amorphous form of InGaZnO4, O atom (bonded to 1 In, 2 Ga and 2 Zn; 3.98 Å from the defect) at interstitial H (charge +1; as a hydroxyl; nearest metals Ga at 2.3 Å, Zn at 2.6 Å, In at 2.8 Å, In at 2.9 Å and In at 3.0 Å)
functional: r2SCAN meta-GGA
remark: not checked against measurements; a learned potential made the glass; includes a lasting rearrangement of the glass; without the cell's charged background, about 0.2 eV higher per unit of positive charge; with the core hole its sign may differ
initial-state O 1s core-level binding energy shift relative to the O average in the defect-free film: -0.42 eV
initial-state O 1s core-level shift (CLS) from the same atom's binding energy in the pristine structure: -0.33 eV